DFT results

CrMg2Y3S8 [R-3m, no. 166] by r²SCAN => mean electron mass 1.00 electron masses
Tl2TeCl6 [Fm-3m] by r2SCAN+rVV10 => mean electron mass 0.54 electron masses
MgBiO3 [P2_1/c, no. 14] by r²SCAN => mean electron mass 1.00 electron masses
lead copper vanadate hydroxide (PbCuVO4(OH)) [Pnma, no. 62] by r²SCAN => mean electron mass 11.00 electron masses
PdLa5Se8 [I-4, no. 82] by r2SCAN+rVV10 => mean electron mass 7.90 electron masses
InAg2KCl6 [R3, no. 146] by r2SCAN+rVV10 => mean electron mass 0.45 electron masses
magnesium antimonide (Mg3Sb2) [R-3c, no. 167] by r2SCAN+rVV10 => mean electron mass 0.38 electron masses
TlNaSiO4 [Pnma, no. 62] by r²SCAN => mean electron mass 0.42 electron masses
potassium tetrafluoroindate (KInF4) [Pnma, no. 62] by r²SCAN => mean electron mass 0.64 electron masses
CsRbAgCl3 [P21/m] by r2SCAN+rVV10 => mean electron mass 0.75 electron masses
PuCoSb [F-43m] by r²SCAN => mean electron mass 10.00 electron masses
NpFr2Cl6 [Fm-3m, no. 225] by r2SCAN+rVV10 => mean electron mass 9.00 electron masses